DFT results

Calculations on N_O-F_O in monoclinic zirconium oxide (most stable geometry for each charge state) with HSE06 (remark: the pair may not be bound; the supercell may bias an open shell's anisotropy; not checked against measurements) yield a lowest eigenvalue of the elastic dipole tensor in charge state +3, with the Fermi level at the VBM (positive for lattice expansion) of -0.5 eV, an intermediate principal value of the force dipole tensor (elastic dipole, positive for dilation of the crystal) in the +3 charge state, EF at the valence band top of 8.1 eV and a largest principal elastic dipole component, q = +3, Fermi level referenced to and set at the VBM (positive sign for lattice dilation) of 12.8 eV.
Calculations on Va_Co-Ag_Co in fluorite-type cobalt disilicide [Fm-3m, cubic] (ground-state configuration along the migration path) with RPBE (remark: not checked against measurements) yield a relaxation volume of 7.0 Å^3.
With r²SCAN+rVV10, we obtain for the reaction AsH3 → AsH2* + H* (opening one of the surface's Si-O bonds) on dried a-SiO2 substrate with strained Si exposed at the surface and free OH at 1.4 groups/nm² (supercell area of 1.45 nm²) (remark: this method missed its lab check on barriers; one patch of a glass that a learned potential made; the slab has a lower form) an activation energy from the adsorbed state of 1.31 eV and a ΔE‡ relative to the separated reactants of 0.90 eV.
Calculations on the reaction MoOF4 → MoOF3* + F* on amorphous WO3 with 4.1 OH/nm² (model of the native oxide on W) (1.46 nm² supercell, gas pressure 10 Pa) with transition-state theory on optB88-vdW//r²SCAN+rVV10 (remark: r2SCAN+rVV10 missed its lab check on sticking probabilities; one patch of a glass that a learned potential made; other bonds change too; with estimated vibrations) yield a lg(k/s⁻¹) for the reaction starting from the adsorbed state, 250 °C of 8.7.
With r2SCAN, we obtain for substitutional Ni on the Al site at the maximum of the generalized stacking fault energy (GSFE) curve for 1/6[11-2] slip on the (111) plane in aluminium [Fm-3m, cubic] a nearest-neighbour distance of Ni at the site closest to the fault plane of 2.591 angstrom, a dNN(Ni) far from the fault of 2.74 angstrom and a relaxation volume Ω_rel in the bulk-like region distant from the fault of -8.9 Å^3.
Calculations on the reaction Si-C + H2 → Si-H + H-C of one molecule with one Si-C bond in amorphous SiBCN with 8 at.% H (Si28B24N54C8H10 model) (one typical bond, r = 1.9 Å, θ(Si–C–X) = 95°/115°/130°, nearest neighbors of attacked Si: 2 N and 2 C, of leaving C: 2 B and 2 Si) with rev-vdW-DF2 on r²SCAN+rVV10 geometries (remark: the same calculation in r2SCAN+rVV10 missed its lab check on reaction energies; the glass is a bond-switching model; this glass's gap and easiest reactions may be those of defects) yield a net reaction energy E_rxn (reference: molecule in vacuum and empty glass matrix, negative values favorable) of 1.53 eV.
Calculations on the gas-phase dissociative electron attachment e⁻ + GaH3 → GaH2⁻ + H with r²SCAN-D4//ωB97X-D3(BJ) (remark: not checked against measurements) yield a thermodynamic threshold (T = 0 K) of 2.21 eV.
With r²SCAN ΔSCF on r²SCAN+rVV10 geometries, we obtain for a C atom (bonded to H, O and 2 C) of gaseous isopropoxodimethylindium (InMe2(OiPr)) (isolated, in vacuum) (remark: its lab check passed, but lacked some of these elements) a C 1s core ionization energy (vacuum-level reference, calibrated using one measured peak) of 291.33 eV, a C 1s BE shift from C with 4 bonded H neighbors in CH4 vapor of 0.49 eV, a C 1s initial-state shift vs. C bound to 4 H in CH4(g) of 1.51 eV and a final-state component ΔE_final of the C 1s shift from C bonded to 4 H in CH4 gas of -1.02 eV.
Calculations on the aqueous reaction in which ethaneperoxoic acid oxidizes Ge(OH)3-H at its Ge–H bond (stepwise oxidation mechanism, 3 additional explicit waters, etchant concentration 1 mol/L) with ωB97M-V/C-PCM//B3LYP-D4 (remark: this method missed its lab check) yield a free energy of the pre-reaction complex with respect to the isolated reactants at 25 °C of 25.7 kJ mol⁻¹, a Gibbs free energy of the first transition state (Ge-O bond formation and 2 H transfers) relative to the separated reactants at 25 °C of 70.8 kJ mol⁻¹, a Gibbs free energy of the intermediate (adduct) relative to the separated reactants at 25 °C of 45.3 kJ mol⁻¹ and a Gibbs free energy change from the separated reactants to the product complex at 25 °C of -360.8 kJ mol⁻¹.
With harmonic transition-state theory on rev-vdW-DF2, we obtain for the reaction CH3C(N)NCH2O* → CH3C(N)NCHO* + H* on Cu(111) (remark: this method missed its lab check on barriers) a log10 kf(200 °C) in s⁻¹ of 6.6, a log10 kf(300 °C) in s⁻¹ of 7.8, a log10 kf(400 °C) in s⁻¹ of 8.6 and a common logarithm of the rate constant of the back reaction in s⁻¹ per site, at 300 °C and unit coverages of 2.8.
With HSE06, we obtain for a peroxo defect of charge +2 arising from hole self-trapping in noncrystalline In-Zn oxide (In:Zn molar ratio 2:1) (no more than a few Å from an O site at the VB top that originally had Zn–O bonds of 1.88 and 1.90 Å and one In–O bond of 2.05 Å, Fermi level at Ec, defect-free film taken as zero) (remark: a learned potential made the glass; not checked against measurements, and a related check on crystals missed; one site in one model) a defect formation energy E^f[X^q] for q = +2 of 2.08 eV.
With RPBE, we obtain for interstitial P at the Σ9 (114)[1-10] symmetric tilt grain boundary in bcc W (one P atom per 0.21 nm² of boundary, pulled along its normal at 0 K with the lateral lattice held, 34-site bicrystal 4.5 Å across at its narrowest with boundaries 13 Å apart) (remark: not checked against measurements; usually a few % past an instability) an ideal tensile strength (maximum normal stress) of 25.8 GPa.
Calculations on Pca2₁ Hf0.5Zr0.5O2 with 6.25% Sc on cation sites, compensated by vacancies on 1.56% of O sites (biaxially strained (-2%) (001) film, single Hf15Zr15Sc2O63 SQS, coherent polarization reversal through the tetragonal structure) with PBEsol (remark: not checked against measurements) yield an activation barrier for ferroelectric switching of 44.4 meV per formula unit, a reaction energy of polarization switching, E_final − E_initial, without dopant rearrangement of 6.1 meV per formula unit and a half the switched polarization along c of 56.3 μC cm⁻².
Calculations on gaseous XeF3 (name: xenon trifluoride) with CCSD(T)//ωB97X-D3(BJ) (remark: not checked against measurements) yield a vertical ionization energy of 12.02 eV, an adiabatic IE of 10.50 eV, a vertical first electron affinity of 3.85 eV, an EA_ad of 4.27 eV and a vertical detachment energy (VDE) of the anion of 4.56 eV.
Calculations on an O atom (neighbours Ga at 1.91 Å (which has 4 O), Zn at 1.92 Å (4 O), Ga at 1.94 Å (4 O), Zn at 2.43 Å (4 O); 2.71 Å from the defect) at an O vacancy (charge +2; the missing O was bonded to 2 In and 2 Zn; nearest metals In at 2.0 Å, Zn at 2.2 Å, Zn at 2.3 Å, Ga at 3.4 Å and Ga at 3.8 Å) in InGaZnO4 in a low-density amorphous state at 5.24 g/cm³ (broadening = 1 eV, energy calibrated to expt. ZnO peak) with r²SCAN with half a core hole (remark: such values missed their lab check; a learned potential made the glass; includes a lasting rearrangement of the glass) yield an O K-edge absorption threshold (taken at a cross-section of 0.25 Mb) of 532.50 eV, an O K-edge XAS centroid (528–548 eV) of 539.19 eV, a photon energy of the 1st of 4 absorption maxima at the oxygen K edge of 534.9 eV, a position of the 2nd of 4 oxygen K-edge absorption peaks of 538.3 eV, a position of the 3rd of 4 oxygen K-edge X-ray absorption peaks of 542.4 eV and an E_peak (O K-edge XAS, peak 4 of 4) of 544.7 eV.
With harmonic transition-state theory on optB88-vdW//rev-vdW-DF2, we obtain for the reaction Ni(CH3C(O)CC(CH3)O)(acac)* → Ni(acac)* + CH3C(O)CC(CH3)O* on Al/Ni-terminated NiAl(110) (acac: acetylacetonate) (remark: the same calculation in rev-vdW-DF2 missed its lab check on barriers; no saddle was found on the path) a log10 kf(200 °C) in s⁻¹ of 10.3, a log10 kf(300 °C) in s⁻¹ of 10.8, a log10 kf(400 °C) in s⁻¹ of 11.2 and a common logarithm of the rate constant of the back reaction in s⁻¹ per site, at 300 °C and unit coverages of 11.9.
Calculations on a pair of neutral Li and Te atoms in vacuum (lowest electronic state found, relative to the separated-atom limit) with scalar-relativistic LDA (remark: not checked against measurements) yield a V(r = 0.8 Å) of 83.16 eV, a V(r = 0.9 Å) of 52.73 eV, a V(r = 1 Å) of 34.40 eV, a V(r = 1.1 Å) of 22.98 eV, a V(r = 1.2 Å) of 15.48 eV and a V(r = 1.3 Å) of 10.27 eV.
Calculations on the gas-phase dissociative electron attachment e⁻ + Mn(MeCp)(CO) → Mn(CO)⁻ + MeCp with B2GP-PLYP-D3(BJ)//ωB97X-D3(BJ) (remark: not checked against measurements; spin-contaminated) yield a thermodynamic threshold (T = 0 K) of 2.57 eV.
With PBEsol on r²SCAN geometries, we obtain for the model's 11 Pt atoms bonded to nine Pt and one Hf in the electrode in a stack of amorphous HfO2 between Pt(111) electrodes (remark: atoms' shifts narrowly missed their lab check; one small model of the interface; the stack has a lower, rebuilt form) a mean initial-state Pt 4f binding energy shift relative to the electrode-interior average of -0.33 eV, a lowest Pt 4f binding energy shift in the initial-state approximation, relative to the average binding energy in the electrode interior of -0.50 eV and a maximum initial-state contribution to the Pt 4f binding-energy shift, measured from the mean line inside the electrode of -0.19 eV.
Calculations on the surface reaction CH2C(O)O_ads → CHC(O)O_ads + H_ads on single-crystal Ru(10-15) with harmonic transition-state theory on r²SCAN+rVV10//rev-vdW-DF2 (remark: the same calculation in rev-vdW-DF2 missed its lab check on barriers) yield a log10 kf(200 °C) in s⁻¹ of 8.6, a log10 kf(300 °C) in s⁻¹ of 9.4, a log10 kf(400 °C) in s⁻¹ of 10.0 and a common logarithm of the rate constant of the back reaction in s⁻¹ per site, at 300 °C and unit coverages of 6.7.
With ωB97X-D3(BJ), we obtain for gaseous Nb(NtBu)F3⁺ (doublet, cation of: (tert-butylimido)trifluoroniobium) a ZPE correction of 3.611 eV.
Calculations on the fluorine-on-oxygen substitutional defect in amorphous indium-gallium-zinc oxide (In:Ga:Zn molar ratio of 2:1:3) (site: O, original coordination: 4 In (2.15, 2.18, 2.22, 2.28 Å)) with DD-PBE0 (remark: a learned potential made the glass; not checked against measurements; one site in one model; includes a lasting rearrangement of the glass) yield a trap depth Ec − Et (+/-) of -0.88 eV.
Calculations on the reaction O-H* + Ru(tmm)(CO)3 → O-Ru(CO)3(tmm·H)* (Ru(tmm)(CO)3 = tricarbonyl(trimethylenemethane)ruthenium) at a full inhibitor layer of trimethoxy(propyl)silane (bound by Si(nPr)(OMe)3 + H* → SiC5H13O2* + CH4O; 2.0 per nm²), less one molecule per cell, on a-TiO2 (4.1 OH/nm²) (supercell area of 1.46 nm²) with HSE06-D3(BJ)//r²SCAN+rVV10 (remark: not checked against measurements; one patch of a glass that a learned potential made) yield a ΔE‡ relative to the separated reactants of 0.46 eV, an activation energy from the adsorbed state of 1.38 eV, a shift of the transition-state energy by the inhibitor, inhibited less uninhibited surface, each at its best site of 0.24 eV and an energy change of reaction from isolated reactants to adsorbed products of -0.74 eV.
Calculations on the Σ3 (22-1)/(001)[1-10] asymmetric tilt grain boundary in diamond-cubic Ge with r2SCAN (remark: not checked against measurements) yield a grain boundary energy of 0.549 J m-2 and an excess volume normalized by grain boundary area of 0.13 angstrom.